Calculated properties

Calculations on Ta at the Zr position adjacent to a H interstitial defect in monoclinic O₂Zr (charge -1, spin 1/2, about C1 symmetry, nucleus: O with 3 Zr at 2.15 to 2.20 Å, 1 H at 2.25 Å and 1 Ta at 2.25 Å, 2.25 Å from the atom with the most spin) with DFT-HSE06 yield a ¹⁷O A_iso of 2.21 MHz, an axial component of the ¹⁷O hyperfine tensor, (A∥ − A_iso)/2 of -2.29 MHz, a ¹⁷O quadrupolar coupling constant CQ of 0.86 MHz, an asymmetry parameter η of 0.88 and a ∫(ρ↑ − ρ↓) dV over the atom's Voronoi cell of 0.021 electrons.
With r2SCAN on rescaled PBEsol geometries, we obtain for a free-standing 1.19 nm thick (0001) film of Co (P63/mmc) (6 atomic layers, with 9.6 Cl atoms/nm² adsorbed in an ordered layer on the top face) a Fermi-level DOS normalized per conductor atom of 0.625 states/(eV atom).
With r2SCAN on r2SCAN+rVV10 geometries, we obtain for a surface O atom (bonded to H and Ti, and to Al of the adsorbate; donating an H bond to O; level with the adsorbate-free surface's top heavy atom) beside intact adsorbed AlCl3 on hydroxylated anatase TiO₂(001) slab with 4.7 terminally bound OH per nm² of surface (0.78 nm⁻² coverage) (remark: the real surface's full reconstruction is left out) an O Bader charge (ground state) of -1.41 e and a Bader atomic charge q(O) in the core-hole final state, hole charge counted of -0.85 e.
Calculations on Hf on Al's site next to Li on Al's site in wurtzite AlN (P63mc) (charge +1, spin 1, about Cs symmetry, nucleus: Li with 4 N at 1.93 to 2.14 Å, part of the defect, 2.14 Å from the atom with the most spin) with PBEsol on HSE06 geometries yield an isotropic hyperfine constant a(⁷Li) of -1.19 MHz, an anisotropic ⁷Li hyperfine constant b (A∥ = a + 2b) of -1.45 MHz, a quadrupole coupling constant χ(⁷Li) of 0.22 MHz and a ∫(ρ↑ − ρ↓) dV over the atom's Voronoi cell of 0.070 electrons.
With r2SCAN+rVV10, we obtain for the etch step *RuCl3 + *Cl → RuCl4(g) (the Ru is an adatom, and takes Cl from the terrace) on Ru(101̄0) with 6.5 Cl/nm² on the terrace (in-plane supercell area: 0.92 nm2) (remark: not checked against measurements; a structure isn't fully relaxed; r2SCAN+rVV10's magnetism here may be an artefact; the open-shell product is less sure) a ΔE_rxn including desorption of the products of 5.77 eV and an E_des(product) of 5.66 eV.
Calculations on N on O's site next to Y on Ge's site in alpha-quartz GeO2 (P3121) (charge 0, spin 1, about C1 symmetry, nucleus: O with 2 Ge at 1.75 Å, 3.17 Å from the atom with the most spin) with r2SCAN on HSE06 geometries (remark: in a test radical the isotropic part was over 25% off the all-electron value) yield a ¹⁷O A_iso of -3.82 MHz and an axial component of the ¹⁷O hyperfine tensor, (A∥ − A_iso)/2 of -1.04 MHz.
Calculations on interstitial O near the interfaces of the Hf₀.₅Zr₀.₅O₂/SiO₂/Si(001) structure (in amorphous SiO₂, 0.9 Å from interface 1 (SiO₂ on the top Si(001) surface), bonded to 2 Si for q = +1 and 2 Si for q = -2) with TASK (remark: one site in one model; its rebonding leaves an atom further out short of a bond; the defect moves or rebonds away from this site; not converged with the cell's size; the same calculation in HSE06 missed its lab check) yield a spacing of the (q/q−1) and (q+1/q) charge transition levels, U_eff = ε(q/q−1) − ε(q+1/q), at q = 0 of 0.79 eV.
With DFT-r2SCAN, we obtain for an O atom (bonded to 2 In and 1 Ga; 2.99 Å from the defect) at interstitial H (charge -1; as a hydroxyl; nearest metals In at 2.8 Å, In at 2.8 Å, In at 3.0 Å, In at 3.0 Å and In at 3.2 Å) in amorphous oxide of In and Ga in the atomic ratio 2:1 (remark: such values missed their lab check; a learned potential made the glass; metals trap two of the electrons, and in HSE06 such forms are almost never as stable as charge +1; includes a lasting rearrangement of the glass) an electric quadrupole coupling constant C_Q of the O-17 nucleus of 6.08 MHz and an electric field gradient asymmetry parameter of 0.20.
With BEEF-vdW on rev-vdW-DF2 geometries, we obtain for an ordered monolayer of the thiol C12H23F3S (R-SH → RS* + ½ H2, R = 12,12,12-trifluorododecyl) on clean Rh(111) (remark: this kind of calculation missed its lab check) a most favourable monolayer density in terms of energy per molecule (of 3.22, 4.02 and 4.6) of 4.02 molecules/nm².
Calculations on the etch step (*GeH)(*Si)2Si(OH) + H2O(g) → (*GeH)(*Si)Si(OH)2 + *SiH (H2O breaking the Si-Si back bond) on H/Si₀.₅Ge₀.₅(100)-(2×1) at a coverage of one H on each dimer atom (1.22 nm² surface cell, reaction at Si breaking its 2.36 Å bond, initial-state bond distances 1.66 Å (O), 2.35 Å (Si), 2.36 Å (Si) and 2.47 Å (Ge)) with r2SCAN+rVV10 (remark: one random arrangement of the alloy) yield a ΔZPE‡ (relative to the adsorbed state) of -0.05 eV, a transition-state ZPVE relative to that of the separated reactants of 0.03 eV, a zero-point vibrational energy (ZPVE) correction to the pre-reaction adsorption energy of 0.08 eV and a ΔE_ZPE for forming the product from the separated reactants of 0.02 eV.
With ωB97M-V/SMD//B3LYP-D4 with 12 explicit outer waters plus a DLPNO-CCSD(T) correction found without them, we obtain for the reaction of [Hf(OH)₂(H₂O)₆]²⁺ with C₂H₅NO₂ in water to give [Hf(C₂H₄NO₂)(OH)(H₂O)₄]²⁺ and 3 H₂O (ligand, in any protonation state: acetohydroxamate) (remark: not checked against measurements, and ωB97M-V/SMD's mean absolute error on binding constants is 2.5 log units) a logarithmic equilibrium constant log K at 25 °C of 10.6.
With B2GP-PLYP-D3(BJ)//ωB97X-D3(BJ), we obtain for the dissociation of gaseous Co(CF₃)(CO)₄ into Co(CF₃)(CO)₃ and CO (remark: not checked against measurements; a ground state's spin is unsure) a bond dissociation energy at 0 K of 1.84 eV.
With DFT-r2SCAN, we obtain for an O atom (of a hydroxyl; neighbours Ga at 1.87 Å (which has 4 O), Ga at 2.26 Å (5 O), In at 2.32 Å (6 O); H at 0.993 Å; 0.99 Å from the defect) at interstitial H (charge +1; as a hydroxyl; nearest metals Zn at 2.3 Å, Zn at 2.4 Å, Ga at 2.4 Å, Ga at 2.5 Å and In at 3.0 Å) in amorphous In-Ga-Zn oxide (In:Ga:Zn = 2:3:1) (remark: such values missed their lab check; a learned potential made the glass) an electric quadrupole coupling constant C_Q of the O-17 nucleus of -4.36 MHz and an electric field gradient asymmetry parameter of 0.68.
Calculations on a single interstitial Li atom in a-Ni₅₀Zr₅₀ (initial guess: largest voids, structure relaxed, mean across sites) with DFT-r2SCAN (remark: a learned potential made the glass) yield an electrons lost by Li at the lowest-barrier hop's transition state (Bader analysis) of 0.80 e, a volume enclosed by the zero-flux surfaces around Li at the lowest-barrier hop's saddle point of 3.0 Å^3, a local moment on the Li atom at the top of the lowest migration barrier of 0 μB and a nearest-neighbor distance of Li at the saddle point of the lowest-barrier hop of 2.33 Å.
With HSE06 + one-dimensional multiphonon theory, we obtain for Co on Mg's site in MgO (Fm-3m) (net spin 0 μB at charge +1 and 1 μB at charge 0, in a metastable form at charge 0) (remark: the spin is unsure; a lower electronic state was found; a real capture probably passes through an excited state; other routes probably dominate; depends on where the coupling is taken; such values missed their lab check badly, and real capture can be far faster) a direct multiphonon hole capture cross-section at 300 K, charge state 0 of 1.9e-21 cm², a direct multiphonon hole capture cross-section at 150 K, charge state 0 of 2e-21 cm², a direct multiphonon hole capture cross-section at 450 K, charge state 0 of 2.3e-21 cm², a hole capture coefficient Cp at 300 K by direct multiphonon capture, initial charge state 0 of 1.5e-14 cm³/s and an Ea(σp) near 300 K, q = 0 before capture of 0.01 eV.
With RPBE//rev-vdW-DF2, we obtain for the dissociation of adsorbed CH₃NC(CH₃)NCH into adsorbed CH₃NC(CH₃)N and CH on the Al-terminated NiAl(100) surface (remark: not checked against measurements) a reaction energy at infinite separation of the adsorbed species of -1.35 eV.